Zr4Ir4Si3Ge (No. 6), uniaxial strain ε = -1.5% along [100] by HISS → calculated bandgap 0.00 eV
KLi3H4Se4 (No. 3) by DFT (LDA) (remark: doubtful: it includes the strain energy of another functional's geometry) → ΔEf -0.63 eV per atom
Cs2CuBrCl6 (I4/mmm), +3% shear strain between [001] and [100] by DFT (r2SCAN) → average electron effective mass 0.41 m₀
FePd4Ni4 (No. 12) by PET-OMat-S (machine-learned potential) → cell volume per atom 13.0 Å^3/atom
HfSi (No. 225) by WC → electronic density of states near the Fermi level (within about 0.2 eV) 0.284 states/eV per atom, average Fermi velocity 4.304 10⁵ m/s
MnAl (No. 123), 120° spiral spin structure by hybrid DFT (HSE06) (remark: doubtful) → energy difference ΔE with respect to the FM-initialised solution 93.94 meV per Mn atom
double perovskite Ba2YSbO6 (No. 225) by DFT (r2SCAN) → median optical transition energy 9.622 eV
Zr2HgAl (No. 123) by RPA@r2SCAN → ΔEf -0.38 eV per atom
HfTi2Cu4Si4 (No. 44), -1% equibiaxial strain in (010) by DFT (r2SCAN) → lattice parameter along the a axis 3.794 Å, b 6.340 Å, c-axis length 12.57 Å, density 7.038 g/cm^3, mean distance to the closest neighbouring atom 2.402 Å, shortest Cu nearest-neighbour distance 2.254 Å
AlW8 (No. 139) by MACE-MPA-0 (machine-learned potential) → minimum optical phonon frequency ω_min at the Γ point (imaginary modes negative) 98.38 1/cm
ScCoC (No. 131), spins antiparallel between neighbouring (001) planes by WC (remark: doubtful: it includes the strain energy of another functional's geometry) → E − E(FM start) 3.06 meV per Co atom
Mg5ZnSe3Te3 (No. 156), +1.5% biaxial strain in (11-20), no Poisson relaxation by HLE17 → calculated direct band gap 2.383 eV